Simulation summary

* Zn3MgTe4 in P63mc: PBE energy of mixing from MgTe and ZnTe in the P63mc structure 10.62 meV/atom